Calculated properties

Ag2Hf2O5 (C2/m), no spin; DFT-r2SCAN; density ρ 8.32 g/cc; crystal binding energy relative to isolated atoms 6.15 eV atom⁻¹
orthorhombic VAg2LiO4 (Cmce); DFT-r2SCAN; density ρ 5.39 g/cc; energy above the lowest-energy combination of other phases 2 meV/atom; crystal binding energy relative to isolated atoms 4.61 eV atom⁻¹
trigonal Ni2CoMnGe2 (P3m1); DFT-r2SCAN; density ρ 8.59 g/cc; crystal binding energy relative to isolated atoms 4.39 eV atom⁻¹; electronic DOS g(EF) 0.347 per eV per atom
tetragonal GaNi6Co (P4/mmm); DFT-r2SCAN; density ρ 9.19 g/cc; energy above the lowest-energy combination of other phases 12 meV/atom; crystal binding energy relative to isolated atoms 4.57 eV atom⁻¹; electronic DOS g(EF) 0.69 per eV per atom
trigonal TiAlN (P3m1); DFT-r2SCAN; density ρ 4.02 g/cc; energy above the lowest-energy combination of other phases 32 meV/atom; crystal binding energy relative to isolated atoms 5.73 eV atom⁻¹; electronic DOS g(EF) 0.30 per eV per atom
orthorhombic PaBN (Cmcm); DFT-r2SCAN; density ρ 11.70 g/cc; crystal binding energy relative to isolated atoms 7.13 eV atom⁻¹; electronic DOS g(EF) 0.66 per eV per atom
BaRuO4 (P21/c); DFT-r2SCAN; density ρ 4.85 g/cc; energy above the lowest-energy combination of other phases 2 meV/atom; crystal binding energy relative to isolated atoms 5.09 eV atom⁻¹
orthorhombic Bi3RhCo (Cmmm); DFT (LDA); density ρ 11.94 g/cc; electronic DOS g(EF) 0.94 per eV per atom
monoclinic MnBiO2F (Cc); r²SCAN+rVV10; density ρ 7.49 g/cc; energy above the lowest-energy combination of other phases 115 meV/atom; crystal binding energy relative to isolated atoms 4.44 eV atom⁻¹
TmPtScO5 (Cm); DFT-r2SCAN; density ρ 8.56 g/cc; energy above the lowest-energy combination of other phases 60 meV/atom
monoclinic Ag5SbPON (P21); r²SCAN+rVV10; density ρ 7.98 g/cc; energy above the lowest-energy combination of other phases 245 meV/atom; crystal binding energy relative to isolated atoms 3.51 eV atom⁻¹; electronic DOS g(EF) 0.24 per eV per atom
orthorhombic V2LiO4 (Imma); r²SCAN+U; density ρ 4.01 g/cc; energy above the lowest-energy combination of other phases 24 meV/atom